Simulation summary

compound	symmetry	theory	remark	calculated band gap [eV]	experiment
RbPbIO<sub>6</sub>	P6<sub>3</sub>22	HSE06	-	3.16	-
zircon (ZrSiO<sub>4</sub>)	-	DD-r²SCANH with spin-orbit coupling	-	7.71	band gap = 6.5 eV (body-centred tetragonal, approximate)
SrGa<sub>2</sub>As<sub>2</sub>	P2<sub>1</sub>/c	HSE06	-	1.51	-
CaRh2O4	Pnma	r²SCAN+rVV10	-	1.24	-
mu-Nb<sub>6</sub>Fe<sub>7</sub>	-	r2SCAN	-	0.00	-
CsMgPdF<sub>5</sub>	Imma	HSE06	-	3.02	-
Ba<sub>5</sub>V<sub>3</sub>O<sub>13</sub>	P6<sub>3</sub>/m	r2SCAN	-	1.77	-
Magnéli phase V<sub>5</sub>O<sub>9</sub>	-	HSE06	-	0.77	band gap = 0.2 eV
Si4Se3S	Pmn21	HSE06	-	0.53	-
Mg<sub>2</sub>HgTe<sub>3</sub>	Imm2	an optimally tuned hybrid with spin-orbit coupling	-	2.15	-
SrAl<sub>9</sub>ZrO<sub>15</sub>(BO<sub>3</sub>)	P6<sub>3</sub>/m	HSE06	-	6.64	-
InGeO<sub>3</sub>	P-31m	DD-RSH-CAM with spin-orbit coupling	-	4.51	-
Li<sub>2</sub>PbMgO<sub>4</sub>	I-4m2	DD-RSH-CAM with spin-orbit coupling	-	3.47	-
HgZn2Se3	Cc	HSE06	-	1.43	-
Ba<sub>2</sub>PaO<sub>4</sub>	Pbam	r2SCAN	-	0.00	-
Ba<sub>2</sub>Mn<sub>2</sub>As<sub>2</sub>O	P6<sub>3</sub>/mmc	HSE06	-	1.61	-
DySCl	P2<sub>1</sub>/c	HSE06	4f levels left out	3.67	-
MgZnTe2	Pmn21	HSE06	-	2.70	-
ScTa3O9	P21/m	DD-r²SCANH with spin-orbit coupling	-	5.50	-
tin diselenide	I-42d	HSE06	-	2.19	SnSe2 (phase not stated): band gap = 1.0 eV (single crystal, indirect, forbidden transitions, optical absorption)
Ca<sub>4</sub>TeS<sub>3</sub>	Pm-3m	HSE06	-	3.03	-
HgCd<sub>3</sub>Te<sub>4</sub>	I-42m	HSE06	-	1.08	Cd0.75Hg0.25Te (alloy, F-43m): optical gap = 1.03 eV (film, electrodeposited, annealed at 300 C, optical absorption)
BeCdSi<sub>2</sub>P<sub>4</sub>	I-4	r²SCANh	-	2.12	-
LaAgOTe	P4/nmm	HSE06	-	2.40	-